Simulation summary

compound	symmetry	theory	volume [Å³ per atom]
SrGeF6 (strontium hexafluorogermanate)	R-3m, no. 166	PBEsol	12.5